DFT results

YHfSb, (100) film, about 8 Å thick (on the ordered crystal's own axes) by GGA-PBEsol -> lattice parameter a 4.235 Å, b-axis lattice constant 8.101 Å, mean nearest-neighbour distance 3.014 Å, vertical distance between the top and bottom atoms 6.613 Å
Pt5PbSi (P4/mmm), Bi substituting for Si, 1 in 4 by r2SCAN meta-GGA -> lattice parameter a 4.046 Å, lattice parameter c 7.310 Å, average of the 8 shortest interatomic distances from the doping site 2.670 Å, relative change in volume per atom 3.895 %